## monoclinic-phase HfO2(-111) without adsorbates, one impact of a neutral 25 eV F atom, θ = 0°, aim point 0.1 Å from the topmost Hf atom, impact parameters 1.69 Å to O at the top and 0.10 Å to Hf at 0.9 Å below the top, T = 0 K
r2SCAN molecular dynamics results
remark: the pseudopotentials make the closest collision's repulsion too high; one trajectory, not a mean
max. F depth relative to the highest host atom (positive below, negative above): -0.31 Å
projectile–Hf d_min over the whole run: 1.23 Å
projectile–O d_min over the whole run: 1.77 Å